* InGaZnO$_{4}$ quenched into the amorphous state at 3 K ps⁻¹, O atom (bonded to 1 Ga and 2 Zn; 3.35 Å from the defect) at interstitial H (charge -1; as a hydroxyl; nearest metals Ga at 2.5 Å, Zn at 2.5 Å, In at 2.6 Å, In at 2.6 Å and Zn at 3.3 Å): r2SCAN (remark: not checked against measurements; a learned potential made the glass; it may ionize in a larger cell; metals trap two of the electrons, and in HSE06 such forms are almost never as stable as charge +1; without the cell's charged background, about 0.2 eV higher per unit of positive charge; with the core hole its sign may differ) O 1s binding energy shift without final-state effects, relative to the O average in the defect-free film -0.38 eV, ΔE$_{B}$(O 1s, initial state) with respect to the same site in the defect-free cell -0.29 eV
* amorphous oxide of In and Zn in the atomic ratio 1:2, O atom (bonded to 2 In and 2 Zn; 3.99 Å from the defect) at an O vacancy holding one H (charge +1; as H on metal; the missing O was bonded to 1 In and 3 Zn; nearest metals Zn at 1.6 Å, Zn at 2.3 Å, In at 2.3 Å, Zn at 2.9 Å and Zn at 3.6 Å): r2SCAN (remark: not checked against measurements; a learned potential made the glass; includes a lasting rearrangement of the glass; without the cell's charged background, about 0.2 eV higher per unit of positive charge; with the core hole its sign may differ) O 1s binding energy shift without final-state effects, relative to the O average in the defect-free film -0.06 eV, ΔE$_{B}$(O 1s, initial state) with respect to the same site in the defect-free cell 0.23 eV
* amorphous oxide of Ga and Zn in the atomic ratio 2:1, O atom (bonded to 2 Ga and 2 Zn; 2.98 Å from the defect) at interstitial H (charge -1; as H on metal; nearest metals Ga at 1.6 Å, Ga at 2.1 Å, Ga at 2.9 Å, Zn at 3.1 Å and Zn at 3.2 Å): r2SCAN (remark: not checked against measurements; a learned potential made the glass; usually not the lowest form at this charge; includes a lasting rearrangement of the glass; without the cell's charged background, about 0.2 eV higher per unit of positive charge; with the core hole its sign may differ) O 1s binding energy shift without final-state effects, relative to the O average in the defect-free film -0.06 eV, ΔE$_{B}$(O 1s, initial state) with respect to the same site in the defect-free cell -0.16 eV
* amorphous In-Ga-Zn oxide (In:Ga:Zn = 1:3:2), O atom (bonded to 1 Ga and 3 Zn; to 1 Ga and 2 Zn without the defect; 3.53 Å from the defect) at interstitial H (charge +1; as a hydroxyl; nearest metals Zn at 2.2 Å, Zn at 2.4 Å, Ga at 2.4 Å, Zn at 2.5 Å and Zn at 2.5 Å): r2SCAN (remark: not checked against measurements; a learned potential made the glass; without the cell's charged background, about 0.2 eV higher per unit of positive charge; with the core hole its sign may differ) O 1s binding energy shift without final-state effects, relative to the O average in the defect-free film 0.07 eV, ΔE$_{B}$(O 1s, initial state) with respect to the same site in the defect-free cell 0.71 eV